formula & symmetry & system & theory & remark & result \\
\hline
IrO2 & P42/mnm & Ru on Ir's site, rich limits set by the pure elements or spontaneous vacancies, ignoring other compounds & r²SCAN & not checked against measurements & defect formation energy of dissolved Ru, Ir-rich chemical potentials, bulk Ru reference -0.83 eV; defect formation energy of dissolved Ru, O-rich chemical potentials, bulk Ru reference -3.68 eV \\
Al_i in amorphous Ir45Ta55 & - & initially placed in the largest voids and relaxed, averaged over sites & r²SCAN & not checked against measurements; a learned potential made the glass & solution energy relative to bulk Al -0.54 eV; dissolution energy at the saddle point of the lowest-barrier hop, relative to bulk Al 0.96 eV \\
an extra Ru atom in fluorosilicate glass (SiOF) with 7% F & - & charge 0, mean over cells' lowest sites & r²SCAN & not checked against measurements; the glass is a bond-switching model & solution energy relative to bulk Ru 5.13 eV; incorporation energy relative to an isolated Ru atom -1.14 eV \\
nickel monosilicide & Pnma & In substitutional on Ni (In_{Ni}), chemical-potential range limited by precipitation of the pure elements or by vacancies forming spontaneously, without other compounds as competing phases & PBEsol on r2SCAN geometries & not checked against measurements & defect formation energy of dissolved In, Ni-rich chemical potentials, bulk In reference 3.98 eV; defect formation energy of dissolved In, Si-rich chemical potentials, bulk In reference 2.80 eV \\
tungsten mononitride (WN) & No. 221 & gold at the nitrogen position & RPBE on r2SCAN geometries & not checked against measurements & dissolution energy of Au with bulk Au and N2 as reference states 4.89 eV \\
amorphous SiOCN with 11% H (modelled as Si40O40N18C10H14) & - & one HCl molecule, at one cell's lowest site, centred 3.17 Å from the nearest atom of the undisturbed glass, closest contact H to N 1.87 Å & rev-vdW-DF2 on r2SCAN+rVV10 geometries & not checked against measurements; the glass is a bond-switching model; for the intact gas, which may also react with the glass & solution energy E_sol (gas-phase reference, negative = bound) -0.57 eV \\
Al_i in amorphous Ta2O5 & - & q = +3, EF = Eg/2 above the VBM, average of the lowest-energy sites of all cells & PBEsol on r2SCAN geometries & not checked against measurements; a learned potential made the glass & solution energy relative to bulk Al -5.02 eV; incorporation energy relative to an isolated Al atom -8.82 eV \\
ruthenium aluminide & Pm-3m & bound H–vacancy pair, with the vacancy on the Al site,, H coordinated by 1 Ru and 1 Al, one Ru displaced from its own site onto the Al sublattice, vacancy formation energy included, H referenced to H2 gas and removed Al to elemental Al & r²SCAN & not checked against measurements & solution energy E_sol excluding zero-point energy 3.66 eV; solution energy E_sol including zero-point energy 3.71 eV \\
Sr_i in amorphous Al2O3 & - & q = +2, EF = Eg/2 above the VBM, average of the lowest-energy sites of all cells & PBEsol on r2SCAN geometries & not checked against measurements; a learned potential made the glass & solution energy relative to bulk Sr -2.97 eV; incorporation energy relative to an isolated Sr atom -4.78 eV \\
tantalum disilicide & P6_222 & Mo substitutional on Ta (Mo_{Ta}), chemical-potential range limited by precipitation of the pure elements or by vacancies forming spontaneously, without other compounds as competing phases & optB86b-vdW on r2SCAN geometries & not checked against measurements & defect formation energy of dissolved Mo, Ta-rich chemical potentials, bulk Mo reference 0.20 eV; defect formation energy of dissolved Mo, Si-rich chemical potentials, bulk Mo reference -1.17 eV \\
an extra Cu atom in amorphous Ta3N5 & - & charge +2, Fermi level at mid-gap, mean over cells' lowest sites & DD-PBE0 on r2SCAN geometries & not checked against measurements; a learned potential made the glass & incorporation energy relative to an isolated Cu atom -3.37 eV \\
Ir & Fm-3m & Br trapped at a vacancy, Br next to 12 Ir, including the vacancy's formation, Br taken from HBr with release of H2 & RPBE on rescaled r2SCAN geometries & not checked against measurements & solution energy E_sol excluding zero-point energy 5.25 eV; impurity solution energy after r2SCAN zero-point correction 5.24 eV \\